DFT results

compound  symmetry  theory  shear modulus [GPa]  Young's modulus [GPa]
MnFe5Co6  Immm  r2SCAN  124  308
Sn3Ru4Sc  Im-3m  r2SCAN  98  253
Ti3InSe6  Cm  r2SCAN+rVV10  20  48
Fe2GeSi  P4/mmm  r2SCAN  85  228